Compound; Space group; Case; Method; Remark; Result
MnFe8Pt3; P2/m; Pb substituting for Pt (next to 11 Fe and 1 Mn), 1 in 6; DFT-PBEsol; not the ground state; "unit-cell parameter a 5.185 angstrom; cell parameter along the b axis 3.784 angstrom; cell length c 8.203 angstrom; mean dopant–neighbour distance over the 12 closest atoms 2.675 angstrom; relative change in mean atomic volume 1.836 %"
rhombohedral As2 Ba1 Na4 (112̄0) surface; R3̄m; thickness t = 12.5 Å; HSEsol; -; conduction band minimum below the vacuum level 2.7 eV